With optB86b-vdW, we obtain for Ge2 S1 (Cmcm) a mass density of 4.21 g/cm³, an energy relative to competing phases of 115 meV per atom and a DOS at the Fermi level of 0.03 per eV per atom.

Calculations on LiCl (P63mc) with r2SCAN+rVV10 yield a mass density of 1.75 g/cm³, an energy relative to competing phases of 19 meV per atom and a cohesive energy Ec of 3.57 eV atom⁻¹. When LiCl (Fm-3m) is measured, the cohesive energy is 164.8 kcal/mol. When LiCl (rock-salt, Fm-3m) is measured, the density is 2.07 g/cm³.

With r2SCAN+rVV10, we obtain for Be1 Hg4 Se5 (I-4) a mass density of 7.72 g/cm³, an energy relative to competing phases of 35 meV per atom and a cohesive energy Ec of 2.39 eV atom⁻¹.

Calculations on cubic aluminium fluoride with r²SCAN yield a mass density of 3.00 g/cm³, an energy relative to competing phases of 10 meV per atom and a cohesive energy Ec of 5.42 eV atom⁻¹. As measured, AlF3 (R-3c) has a density of 3.197 g/cm³ (293 K) and a cohesive energy of 5.35 eV per atom (heats of formation).

Calculations on Co1 Ni1 Si4 (R-3m) with r²SCAN yield a mass density of 5.03 g/cm³, an energy relative to competing phases of -25 meV per atom, a cohesive energy Ec of 5.10 eV atom⁻¹ and a DOS at the Fermi level of 0.17 per eV per atom.

With r2SCANh, we obtain for ErAG (ErAG) a mass density of 6.52 g/cm³ and an energy relative to competing phases of -19 meV per atom. In experiments on it, the density is 6.43 g/cm³ (garnet).

Calculations on Al2 Ge3 La2 (R-3m) with r²SCAN yield a mass density of 5.26 g/cm³, an energy relative to competing phases of 41 meV per atom, a cohesive energy Ec of 4.48 eV atom⁻¹ and a DOS at the Fermi level of 0.25 per eV per atom.

Calculations on yttrium orthoaluminate perovskite with r2SCAN+rVV10 yield a mass density of 5.39 g/cm³, an energy relative to competing phases of -18 meV per atom and a cohesive energy Ec of 7.04 eV atom⁻¹. Experiment gives YAlO3 (Pnma) a density of 5.35 g/cm³ (orthorhombic, single crystal, undoped).

Calculations on defect chalcopyrite manganese thiogallate with r2SCAN+rVV10 yield a mass density of 3.57 g/cm³, an energy relative to competing phases of -16 meV per atom and a cohesive energy Ec of 4.04 eV atom⁻¹. When MnGa2S4 (α, C2/c) is measured, the density is 3.6 g/cm³ (X-ray density).

With r2SCAN+rVV10, we obtain for Ag2 Hg1 S4 Si1 (Pmn2_1) a mass density of 5.40 g/cm³, an energy relative to competing phases of -6 meV per atom and a cohesive energy Ec of 3.44 eV atom⁻¹.

With r²SCAN, we obtain for tetrarooseveltite (bismuth(III) arsenate) a mass density of 7.60 g/cm³, an energy relative to competing phases of -136 meV per atom and a cohesive energy Ec of 4.18 eV atom⁻¹. When it is measured, the density is 7.64 g/cm³ (tetrarooseveltite, scheelite type, from X-ray cell).

With r2SCAN+U, we obtain for molybdenum trifluoride (MoF3) (R-3c) a mass density of 4.48 g/cm³ and an energy relative to competing phases of -287 meV per atom. As measured, it has a density of 4.64 g/cm³.

Calculations on Cd2 Mg1 S3 (Cmc2_1) with r²SCAN yield a mass density of 3.91 g/cm³, an energy relative to competing phases of 8 meV per atom and a cohesive energy Ec of 3.21 eV atom⁻¹.

With r²SCAN, we obtain for Bi2MgTe4 (R-3m) a mass density of 6.70 g/cm³, an energy relative to competing phases of 21 meV per atom and a cohesive energy Ec of 2.67 eV atom⁻¹.

Calculations on N1 Pt1 Ti3 (Cmcm) with r²SCAN yield a mass density of 8.57 g/cm³, an energy relative to competing phases of 39 meV per atom, a cohesive energy Ec of 6.22 eV atom⁻¹ and a DOS at the Fermi level of 0.66 per eV per atom.

Calculations on R-niobium(V) oxide (C2/m) with r²SCAN yield a mass density of 4.50 g/cm³, an energy relative to competing phases of 8 meV per atom and a cohesive energy Ec of 6.75 eV atom⁻¹. In the lab, Nb2O5 (phase not stated) shows a density of 4.47 g/cm³ (theoretical (fully dense)) and a cohesive energy of 6.85 eV per atom (atomization enthalpy at 298 K, from measured heats, thermochemical cycle).